Computed values

DFT (r2SCAN) run on LiHfIrSn [F-43m] finished: hole mass (harmonic mean over directions) = 0.627 m_e, shear modulus (Hill average) = 81.48 GPa, Young's modulus (Hill average) = 208.2 GPa, elastic constant C11 = 225.4 GPa, elastic constant C12 = 121.0 GPa
HSE06+D3 run on Hf2SnSe6 [R-3] finished: density = 6.663 g/cm³, mean distance to the nearest neighbour = 2.674 Å, lattice constant a = 6.531 Å, lattice constant c = 19.22 Å, mean distance from the Sn site to its 6 nearest neighbours = 2.701 Å
DFT (r2SCAN) run on B2 RhAl [Pm-3m], +1.5% biaxial strain in the (001) plane finished: density = 8.017 g/cm³, mean distance to the nearest neighbour = 2.595 Å, shortest distance from Rh to its first shell of neighbours = 2.595 Å, longest distance from Rh to its first shell of neighbours = 2.595 Å, strain normal to the (001) plane = -1.093 %; vs observed: unstrained RhAl (Pm-3m): density = 8.1 g/cm³ (X-ray)
rVV10 run on C8H10Se4 [P21] finished: bulk modulus = 13 GPa
SOGGA11-X run on LaSbO4 [I41/a] finished: computed smallest direct gap = 6.816 eV
DFT-PBEsol run on Tl-2212 (Ba2CaCu2Tl2O8), +2.4% uniaxial strain along [100] finished: density of states within about 0.4 eV of the Fermi level = 0.157 states/eV per atom, energy relative to the unstrained cell = 2.903 meV/atom, uniaxial stress, positive in tension = 2.925 GPa
MS1 run on PbMg2ZnTe4 [Pmm2] finished: volume = 35 Å³ per atom
PBE0 run on Cs2YBiS4 [P2/m] finished: computed smallest direct gap = 3.679 eV
DFT-PBEsol run on YbIrIn5 [P4/mmm] finished: formation energy = -0.4 eV per atom
MACE-MPA-0 (machine-learned potential) run on NbVF6 [I4/mmm], +2% biaxial strain in the (110) plane finished: energy relative to the unstrained cell = 8.602 meV/atom, mean in-plane stress, positive in tension = 3.747 GPa
r2SCAN+rVV10 run on MgGeIn2O5 [P3m1] finished: volume = 13 Å³ per atom
r2SCAN+D3(BJ) run on SrPtI6 [R-3m] finished: formation energy = -1.0 eV per atom
hybrid DFT (HSE06) run on TaIr3Mg2 [P4/mmm], at 5 GPa finished: volume = 15 Å³ per atom
hybrid DFT (HSE06) run on RaSb2O6 [P-31m] finished: volume = 16 Å³ per atom
hybrid DFT (HSE06) run on CsNbCl6 [F-43m] finished: computed smallest direct gap = 3.544 eV, shear modulus (Hill average) = 1.36 GPa, Young's modulus (Hill average) = 3.71 GPa, elastic constant C11 = 5.54 GPa, elastic constant C12 = 3.78 GPa, elastic constant C44 = 1.84 GPa
rVV10 run on VMoS4 [C2/m] finished: density of states within about 0.4 eV of the Fermi level = 0.579 states/eV per atom
DFT (r2SCAN) run on SrPdIn [Pnma] finished: volume = 25 Å³ per atom
r2SCAN+rVV10 run on TaMo3S8 [Imm2] finished: density = 5.465 g/cm³, mean distance to the nearest neighbour = 2.415 Å, lattice constant a = 3.219 Å, lattice constant b = 24.55 Å, lattice constant c = 5.577 Å, mean distance from the S site to its 3 nearest neighbours = 2.420 Å
hybrid DFT (HSE06) run on CuTa2Sb3 [P-4m2] finished: density of states within about 0.2 eV of the Fermi level = 0.459 states/eV per atom, shear modulus (Hill average) = 82.66 GPa, Young's modulus (Hill average) = 207.1 GPa, elastic constant C11 = 201.1 GPa, elastic constant C12 = 108.0 GPa, elastic constant C13 = 93.68 GPa
r2SCAN+D3(BJ)-ATM run on C2H5N11O2 [P-1], at 4.5 GPa finished: computed band gap = 1.9 eV
DFT-PBEsol run on Co2PtNi2Al5 [Amm2] finished: computed band gap = 0.0 eV
MACE-MPA-0 (machine-learned potential) run on InBi [P4/nmm], +4.5% biaxial strain in the (100) plane (remark: without LO-TO splitting) finished: highest zone-center phonon = 114 cm⁻¹
optB88-vdW run on 211 MAX phase Ta2AlC, at 15 GPa finished: computed band gap = 0.0 eV; vs observed: Ta2AlC (211 MAX phase, P63/mmc) at ambient pressure: band gap = 0 eV (a metal, no gap)
DFT (r2SCAN) run on Pb4SnS5 [R-3m] (remark: doubtful) finished: electron effective mass = 0.16 electron masses
hybrid DFT (HSE06) run on Sr5Bi2OTe [P4/mmm], on the lattice of Sr5Bi2OSe finished: computed band gap = 1.3 eV
GFN1-xTB (tight binding) run on NbMoS4 [R3m], at 1.5 GPa finished: volume = 16 Å³ per atom
DFT (r2SCAN) run on Ba5Pt2Sn [I4/mcm] finished: shear modulus (Hill average) = 11.22 GPa, Young's modulus (Hill average) = 29.76 GPa, elastic constant C11 = 42.27 GPa, elastic constant C12 = 28.80 GPa, elastic constant C13 = 19.85 GPa, elastic constant C33 = 38.21 GPa
DFT (r2SCAN) run on BePbPSb [Cc] finished: volume = 25 Å³ per atom
DFT (r2SCAN) run on L12 TaCo3 finished: density of states within about 0.2 eV of the Fermi level = 0.717 states/eV per atom, mean Fermi velocity = 2.935 10⁵ m/s
hybrid DFT (HSE06) run on NaTaF6 [P42/mcm] (remark: without LO-TO splitting) finished: highest zone-center phonon = 696 cm⁻¹
MACE-MPA-0 (machine-learned potential) run on Ti2MnPt2CuAl2 [P-4m2] (remark: without LO-TO splitting) finished: highest zone-center phonon = 297 cm⁻¹
DFT-PBEsol run on GaNbO4 [C2/m] finished: electron effective mass = 1.72 electron masses